Computed values

[DFT (r2SCAN)] Fe₃Ge [Pmmn]: average volume of iron atoms by Bader partitioning = 11.4 Å3, average volume of germanium atoms by Bader partitioning = 15.0 Å3